Computed values

- AlH2(N(CH3)2) adsorbed on Al/Cu-terminated θ-CuAl2(101): detailed balance with unit sticking on RPBE//rev-vdW-DF2 (remark: the same calculation in rev-vdW-DF2 missed its lab check on binding energies) log10 of the desorption rate constant in s⁻¹ (200 °C) 7.5, log10 of the desorption rate constant in s⁻¹ (300 °C) 9.2, log10 of the desorption rate constant in s⁻¹ (400 °C) 10.5
- PtCl2(CO)2 adsorbed on Si-terminated PtSi(011) (axes b < a < c) precovered with 5.7 Cl per nm², 1.58 nm² cell: optB88-vdW//rev-vdW-DF2 (remark: the same calculation in rev-vdW-DF2 missed its lab check on clean surfaces) adsorption energy (negative if bound) -0.58 eV
- non-crystalline In-Zn oxide of metal composition In:Zn = 2:1, H atom (neighbours In at 1.77 Å (which has 4 O), In at 2.41 Å (3 O); nearest O at 2.43 and 2.69 Å) at an O vacancy with one H 2.8 Å away (charge -1; as H on metal; the missing O was bonded to 3 In; the metals nearest to the vacant site are In at 1.4 Å, Zn at 2.0 Å, Zn at 2.4 Å, In at 2.5 Å and Zn at 3.2 Å): LAK on r²SCAN geometries (remark: such values missed their lab check, which had only other elements; a learned potential made the glass; the structure isn't a minimum in HSE06; it may ionize in a larger cell; metals trap two of the electrons, and in HSE06 such forms are almost never as stable as charge +1) quadrupole coupling C_Q of ²H 0.051 MHz, field-gradient asymmetry η 0.20
- monoclinic zirconium dioxide, carbon–chlorine complex (C_O–Cl_O), charge 0, spin 1/2, on the O site with 4 Zr at a mean 2.21 Å and the O site with 3 Zr at a mean 2.09 Å, about C1 symmetry, nucleus: Zr with 6 O at 2.07 to 2.36 Å and 1 C at 2.21 Å, 2.21 Å from the atom with the most spin: PBEsol on HSE06 geometries (remark: this charge is never the stable one; the isotropic part lacks core polarization) axial ⁹¹Zr hyperfine coupling b (A∥ = a + 2b) -18.4 MHz
- N(CH3)2 loss from AlH(N(CH3)2)* to give AlH* + N(CH3)2* on NiAl(100) (Al-terminated): harmonic transition-state theory on optB88-vdW//rev-vdW-DF2 (remark: the same calculation in rev-vdW-DF2 missed its lab check on barriers) log10 of the forward rate constant in s⁻¹ (200 °C) 6.4, log10 of the forward rate constant in s⁻¹ (300 °C) 7.6, log10 of the forward rate constant in s⁻¹ (400 °C) 8.5, log10 of the backward rate constant in s⁻¹ (300 °C, per site at unit coverages) 4.1
- reaction NiCp2* → Ni(cyclo[CCHCHCHCH])(Cp)* + H* on Ni/Si-terminated NiSi(111) precovered with 3.9 I per nm², A = 1.54 nm²: harmonic transition-state theory on RPBE//rev-vdW-DF2 (remark: any barrier to entering the layer is left out; may be too fast, as any rise to the separated fragments isn't counted) log10 of the reaction probability per collision from the gas (300 °C, if the layer doesn't block it) -16.7
- gaseous TiF2(NMe2), name: (dimethylamido)difluorotitanium: G0W0@ωB97X-D3(BJ)//ωB97X-D3(BJ) (remark: not checked against measurements) binding energy of occupied level 1 (counted from the highest, with levels of like energy grouped) 8.0 eV, binding energy of occupied level 2 (counted from the highest, with levels of like energy grouped) 9.3 eV, binding energy of occupied level 3 (counted from the highest, with levels of like energy grouped) 12.0 eV, binding energy of occupied level 4 (counted from the highest, with levels of like energy grouped) 13.6 eV, binding energy of occupied level 5 (counted from the highest, with levels of like energy grouped) 14.2 eV, binding energy of occupied level 6 (counted from the highest, with levels of like energy grouped) 14.4 eV
- supported Co_6 cluster on NH2- and NH-covered β-Si3N4(10-10) (4.5 and 4.5 per nm², respectively), lowest-energy geometry found, no chemical reaction with the support: DFT-PBEsol (remark: the same calculation in r2SCAN+rVV10 missed its lab check; may include a change of the surface itself; an atom lies within the surface; rests on an intact structure that is metastable against reacting with the surface) energy to detach one atom as an isolated adatom 3.30 eV
- amorphous In-Ga oxide (In:Ga = 2:1), O atom (bonded to 3 In and 1 Ga; 3.09 Å from the defect) at an O vacancy holding one H (charge +1; as H on metal; the missing O was bonded to 4 In; nearest metals In at 2.0 Å, In at 2.2 Å, In at 2.3 Å, In at 2.6 Å and In at 3.6 Å): LAK on r²SCAN geometries (remark: such values missed their lab check; a learned potential made the glass) quadrupole coupling C_Q of ¹⁷O 1.49 MHz
- cyclo[C(CH)CCHCHCH]* → cyclo[C(CH)CCCHCH]* + H* on the Al-terminated (10-11) surface of Ni2Al3: harmonic transition-state theory on r²SCAN+rVV10//rev-vdW-DF2 (remark: the same calculation in rev-vdW-DF2 missed its lab check on barriers) log10 of the forward rate constant in s⁻¹ (200 °C) -0.4, log10 of the forward rate constant in s⁻¹ (300 °C) 1.9, log10 of the forward rate constant in s⁻¹ (400 °C) 3.6, log10 of the backward rate constant in s⁻¹ (300 °C, per site at unit coverages) 1.3
- (Bi, Na) co-doped SrHfO3 perovskite (1 Bi and 1 Na on Sr sites per 8 f.u.), most stable arrangement identified, P1 cell fully relaxed at 0 GPa: r²SCAN+rVV10 (remark: not checked against measurements; functionals give different space groups) mean bond length of Sr 2.662 Å, shortest bond of Sr 2.477 Å, effective coordination number of Sr 8.1, largest displacement of Sr from its ideal site 0.23 Å, mean bond length of Bi 2.418 Å, shortest bond of Bi 2.283 Å
- wurtzite gallium(III) nitride, boron–cadmium complex (B_Ga–Cd_Ga), 0 charge state, S = 1/2, symmetry close to C1: PBEsol on HSE06 geometries net spin on all the B atoms 0.00 electrons, net spin on all the Cd atoms 0.04 electrons, net spin on all the Ga atoms 0.01 electrons, net spin on all the N atoms 0.95 electrons
- P6₃mc phase of ZnO with 1.39% of its oxygen atoms replaced by hydrogen (5.9×10²⁰ cm⁻³), non-SOC calculation, ordered array of neutral impurities, host at its undoped r2SCAN lattice constants: LAK on r²SCAN geometries (remark: not checked against measurements) Fermi level above the conduction band edge 0.748 eV
- cubic gallium antimonide, gallium–vacancy complex (Ga_Sb–V_Sb), energetically preferred configuration in each charge state: DD-r²SCAN (remark: not checked against measurements) relaxation volume (charge 0) -23.5 Å³, slope of the formation energy with tensile biaxial strain in the (001) plane (charge 0, minimum over orientations) 50 meV/%, slope of the formation energy with tensile biaxial strain in the (001) plane (charge 0, maximum over orientations) 132 meV/%, slope of the formation energy with tensile strain under uniaxial stress along [110] (charge 0, minimum over orientations) -9 meV/%, slope of the formation energy with tensile strain under uniaxial stress along [110] (charge 0, maximum over orientations) 137 meV/%
- galena (lead(II) sulfide), aluminum interstitial (Al_i), using elemental reference phases for the atomic chemical potentials: DFT-HSE06 (remark: a lower state may be missing; not checked against measurements) formation energy with Fermi level in mid gap -0.26 eV, most stable charge with Fermi level in mid gap 3 e, formation energy with Fermi level at valence band top (charge +3) -1.46 eV
- short-circuited Ti(0001)/wurtzite Al0.86Sc0.14N(0001)/Ti(0001) capacitor, monodomain film with 8 cation planes, chemically ordered with the minority cation in zigzag chains, lattice mismatch taken up by straining the hcp Ti: r²SCAN+rVV10 (remark: this method missed its lab check; an interface reacted; includes any change in the interface's bonding) change in the electron barrier on polarization switching (pointing away from the electrode minus toward it) -1.13 eV, effective screening length -0.038 Å